Simulation summary

TiPdCuGa in No. 216 by HSE06 (remark: without LO-TO splitting) → ω_max(Γ) 236 cm-1